{"formula": "Zr-Ti-Sn compound Zr3Ti2Sn3", "sg": "P63/mcm, No. 193", "xc": "r2SCAN", "cell volume per atom [Å^3/atom]": 21.0}
{"formula": "KSrBiF6 (potassium strontium bismuth fluoride)", "sg": "Imm2, No. 44", "xc": "HSE06", "net spin moment [Bohr magnetons per atom]": 0.00}
{"formula": "Ag2NiFeO4 (silver nickel iron oxide)", "sg": "C2/m, No. 12", "xc": "r²SCAN+U", "site magnetic moment (max.) [μB]": 3.97, "μ_0M_s [T]": 0.00, "absolute value of the spin polarization at EF [%]": 0.0, "min(E_non-FM) − EFM [meV per magnetic atom]": -17}
{"formula": "Li2ZrN2", "sg": "P-3m1", "xc": "r²SCANh", "E_form [eV per atom]": -1.33}
{"formula": "LuNiC2 (lutetium nickel carbide)", "sg": "Amm2, No. 38", "xc": "r2SCAN", "cell volume per atom [Å^3/atom]": 11.4}
{"formula": "Ni2TeBr2", "sg": "R3m, No. 160", "xc": "r2SCAN", "crystal density [g/cc]": 5.83, "energy relative to competing phases [meV/atom]": 71, "atomisation energy per atom [eV per atom]": 3.28}
{"formula": "Ba3Tb2O5I2", "sg": "I4/mmm, No. 139", "xc": "r²SCAN+rVV10", "compression modulus [GPa]": 46}
{"formula": "ordered Cs0.5K0.5TcN2", "sg": "I-4, No. 82", "xc": "r2SCAN", "crystal density [g/cc]": 4.63, "energy relative to competing phases [meV/atom]": 21, "atomisation energy per atom [eV per atom]": 4.45, "DOS at the Fermi level [per eV per atom]": 0.40}
{"formula": "Pb2P2Se6", "sg": "P21/c, No. 14", "xc": "r2SCAN", "ε_elec from r2SCAN": 8.95}
{"formula": "U-Hf-Re compound U3Hf9Re2", "sg": "P63/mmc, No. 194", "xc": "r2SCAN", "E_form [eV per atom]": 0.09}
{"formula": "Ba2ReO4 (barium rhenium oxide)", "sg": "I4/mmm, No. 139", "xc": "r²SCAN+rVV10", "site magnetic moment (max.) [μB]": 1.19, "μ_0M_s [T]": 0.00, "min(E_non-FM) − EFM [meV per magnetic atom]": -434}
{"formula": "Cs2Zn3O4 (cesium zinc oxide)", "sg": "C2/c, No. 15", "xc": "HSE06", "calculated minimum direct energy gap [eV]": 3.34, "crystal density [g/cc]": 5.76, "energy relative to competing phases [meV/atom]": 8}